Simulation summary

We ran SCAN+rVV10 on hexagonal TiSe₂ (titanium(IV) selenide) in P6₃mc, #186 and found that its electronic DOS in a window of about ±0.2 eV centered on the Fermi energy is 0.260 states/eV per atom.
We ran PET-OMat-S (machine-learned potential) on rhombohedral Sc₂MoAl₃ in R3̄m, #166 and found that its G_VRH is 59.85 GPa, its isotropic Young's modulus in the Voigt–Reuss–Hill (VRH) scheme is 150.0 GPa, its elastic stiffness constant C11 is 168.0 GPa, its elastic stiffness constant C12 is 54.10 GPa, its elastic stiffness constant C13 is 64.61 GPa and its elastic stiffness constant C33 is 217.0 GPa.
We ran PBEsol on cubic NbCoNiAl in F4̄3m, #216 (at 1.5 GPa) and found that its net magnetic moment μ is 0.2 Bohr magnetons per atom.
We ran PBEsol on rhombohedral Cs₃AuSeS in R3c, #161 and found that its electron band mass is 0.45 m₀.